DFT results

formula, symmetry, case, theory, mean atomic volume [Å^3/atom]
ordered Pt₅Sn₀.₅Ge₀.₅, "P1̄, #2", -, optB88-vdW, 16.3
Y4Au3Li, P4/mmm, -2.4% biaxial strain in the (001) plane, r²SCAN, 23.2
InNi, "P6₃/mmc, #194", -, LDA, 16.6
AlNi₂Zr, "P6₃/mmc, #194", -, LDA, 13.9